- ordered Mg0.25Zn0.75Se [I-42m]: AFQMC on the volume (with the RPA's size correction) bulk modulus by AFQMC 61.4 GPa, volume by AFQMC 23.50 Å³ per atom, correction by AFQMC to the volume -0.4 %